First-principles data

hybrid DFT (HSE06) run on rutile titanium dioxide (space group P4_2/mnm), vanadium-for-titanium substitution, charge -1, spin 1, about D2h symmetry, nucleus: Ti with 6 O at 1.89 to 2.00 Å, 2.92 Å from the atom with the most spin, mean of 2 alike (remark: hardly checked against measurements for such a metal) finished: A_iso(⁴⁷Ti) = -1.25 MHz, A_dip(⁴⁷Ti) (A∥ = A_iso + 2A_dip) = -0.07 MHz